DFT results

diamond cubic Si [No. 227], substitutional Mg, charge -2, no free-carrier scattering, 1e20 defects/cm³; r²SCAN + T-matrix and Boltzmann transport (remark: this method missed its lab check on dopants that give free carriers); reduction of the lattice thermal conductivity at 300 K 46 %; added thermal resistivity at 300 K 5.1 m K/kW